Simulation summary

α-alumina, interstitial rhodium atom (Rh_i), spin-polarized, total moment 0 μB at charge state -1 and 1 μB at charge state -2 by DD-r2SCAN (remark: the same atoms are lower as another defect; from an extrapolated curve; such barriers missed their lab check, and real ones can be far lower) → electron capture barrier Eb (classical, CCD, initial charge state q = -1) 0.03 eV, Marcus-theory energy barrier to electron capture, initial charge -1 0.03 eV
α-quartz SiO2 (P3221), Zn on Si's site, net spin 2 μB at charge +2 and 1 μB at charge +1 by HSE (remark: it has rearranged away from the named sites; the same atoms are lower as another defect; the spin is unsure; the carrier changes its orbital on the way; a real capture probably passes through an excited state; from an extrapolated curve; such barriers missed their lab check, and real ones can be far lower) → classical hole-capture energy barrier from the crossing of the configuration-coordinate curves, initial charge +1 0.28 eV, activation barrier for capture of a hole at charge +1, Marcus model 0.28 eV
monoclinic zirconia, osmium dopant on a zirconium site (OsZr), spin-polarized, total moment 2 μB at charge state 0 and 1 μB at charge state -1 by HSE (remark: such barriers missed their lab check, and real ones can be far lower) → electron capture barrier Eb (classical, CCD, initial charge state q = 0) 0.26 eV, Marcus-theory energy barrier to electron capture, initial charge 0 0.24 eV
monoclinic hafnium oxide, barium dopant on a hafnium site (BaHf), spin-polarized, total moment 1 μB at charge state -1 and 0 μB at charge state -2 by DD-r2SCAN (remark: one charge is never the lowest (negative U); the host also self-traps holes; from an extrapolated curve; such barriers missed their lab check, and real ones can be far lower) → classical hole-capture energy barrier from the crossing of the configuration-coordinate curves, initial charge -2 0.16 eV
wurtzite zinc oxide, vacancy–hydrogen complex (Va_O–H_i), total magnetization (μB): 0 for q = +3, 1 for q = +2, metastable minimum for q = +2 by r²SCAN (remark: one charge is never the lowest (negative U); the pair isn't bound at some charges; such barriers missed their lab check, and real ones can be far lower) → classical hole-capture energy barrier from the crossing of the configuration-coordinate curves, initial charge +2 0.01 eV
wurtzite gallium nitride, scandium–vacancy complex (ScGa–VN), total magnetization (μB): 0 for q = +3, 1 for q = +2, metastable minimum for q = +3 by HSE (remark: the pair isn't bound at some charges; such barriers missed their lab check, and real ones can be far lower) → electron capture barrier Eb (classical, CCD, initial charge state q = +3) 2.08 eV, Marcus-theory energy barrier to electron capture, initial charge +3 1.88 eV, classical hole-capture energy barrier from the crossing of the configuration-coordinate curves, initial charge +2 0.11 eV, activation barrier for capture of a hole at charge +2, Marcus model 0.11 eV
InGaZnO4 (P2/m), Se on O's site, with its cations ordered, on the O site with 2 Ga + 2 Zn neighbours at a mean 2.03 Å, net spin 1 μB at charge +3 and 0 μB at charge +2, in a metastable form at charge +3 by HSE (remark: one charge is never the lowest (negative U); one charge would lose its carrier to a band; such barriers missed their lab check, and real ones can be far lower) → electron capture barrier Eb (classical, CCD, initial charge state q = +3) 0.56 eV, classical hole-capture energy barrier from the crossing of the configuration-coordinate curves, initial charge +2 0.30 eV
β-Ga2O3 (C2/m), vacancy of O, on the O site with 3 Ga neighbours at a mean 1.87 Å, net spin 1 μB at charge +1 and 0 μB at charge 0, in a metastable form at charge +1 by HSE (remark: one charge is never the lowest (negative U); such barriers missed their lab check, and real ones can be far lower) → electron capture barrier Eb (classical, CCD, initial charge state q = +1) 0.13 eV, Marcus-theory energy barrier to electron capture, initial charge +1 0.15 eV
4H-silicon carbide (P63mc), sulfur dopant on a carbon site (SC), hexagonal C site, spin moment 0 μB in charge state +2 and 1 μB in charge state +1 by HISS (remark: such barriers missed their lab check, and real ones can be far lower) → classical hole-capture energy barrier from the crossing of the configuration-coordinate curves, initial charge +1 1.78 eV
diamond cubic silicon (Fd-3m), arsenic–vacancy pair (E center) (AsSi–VSi), spin-polarized, total moment 0 μB at charge state +1 and 1 μB at charge state 0 by HSE (remark: such barriers missed their lab check, and real ones can be far lower) → classical hole-capture energy barrier from the crossing of the configuration-coordinate curves, initial charge 0 0.01 eV, activation barrier for capture of a hole at charge 0, Marcus model 0.00 eV
diamond-cubic germanium, manganese on a lattice site (MnGe), spin-polarized, total moment 4 μB at charge state -1 and 5 μB at charge state -2 by DD-r2SCAN (remark: from an extrapolated curve; such barriers missed their lab check, and real ones can be far lower) → classical hole-capture energy barrier from the crossing of the configuration-coordinate curves, initial charge -2 0.96 eV
beta-Si3N4 (P63/m), Se on N's site, on the N site with 3 Si neighbours at a mean 1.73 Å, net spin 1 μB at charge 0 and 0 μB at charge -1 by HISS (remark: one charge is never the lowest (negative U); such barriers missed their lab check, and real ones can be far lower) → electron capture barrier Eb (classical, CCD, initial charge state q = 0) 0.14 eV, Marcus-theory energy barrier to electron capture, initial charge 0 0.15 eV, activation barrier for capture of a hole at charge -1, Marcus model 1.45 eV
zinc-blende Si0.5Ge0.5, carbon–vacancy complex (CSi–VSi), ordered compound, not a random alloy, M_tot(q = +1) = 1 μB, M_tot(q = 0) = 0 μB by r²SCAN (remark: the same atoms are lower as another defect; the spin is unsure; may be a broken-symmetry spin state; one charge would lose its carrier to a band; the carrier changes its orbital on the way; from an extrapolated curve; such barriers missed their lab check, and real ones can be far lower) → classical hole-capture energy barrier from the crossing of the configuration-coordinate curves, initial charge 0 0.05 eV
hafnium silicate (I41/amd), vacant silicon site (VSi), total magnetization (μB): 1 for q = -3, 0 for q = -4, metastable minimum for q = -4 by HSE (remark: one charge is never the lowest (negative U); the carrier changes its orbital on the way; from an extrapolated curve; such barriers missed their lab check, and real ones can be far lower) → classical hole-capture energy barrier from the crossing of the configuration-coordinate curves, initial charge -4 0.44 eV
zinc-blende gallium arsenide (F-43m), ruthenium dopant on a gallium site (RuGa), spin-polarized, total moment 1 μB at charge state 0 and 2 μB at charge state -1 by r²SCAN (remark: the spin is unsure; such barriers missed their lab check, and real ones can be far lower) → electron capture barrier Eb (classical, CCD, initial charge state q = 0) 0.03 eV, Marcus-theory energy barrier to electron capture, initial charge 0 0.03 eV, activation barrier for capture of a hole at charge -1, Marcus model 1.18 eV